| Crystal | Symmetry | Method | ab-plane effective electron mass [m_0] |
|---|---|---|---|
| RbVCl2F | P4/mmm | r2SCAN+U | 1.2 |